Simulation summary

1. beta-beryllium oxide, Ge replacing Be (Ge_Be), 1 in every 16 substituted: LDA (remark: doubtful: it includes the strain energy of another functional's geometry) ΔE_sub 6.75 eV